{"formula": "surface reaction AlH(CH2CHCH2)_ads → AlH_ads + CH2CHCH2_ads on NiAl(100), Al termination", "xc": "harmonic transition-state theory on RPBE//rev-vdW-DF2", "remark": "no saddle, as the path falls straight to the products", "log10 of the forward rate coefficient in s⁻¹ at 200 °C": 11.8, "log10 of the forward rate coefficient in s⁻¹ at 300 °C": 11.9, "log10 of the forward rate coefficient in s⁻¹ at 400 °C": 12.1, "log10 of the reverse rate constant in s⁻¹ at 300 °C, per site at unit coverages": 3.1}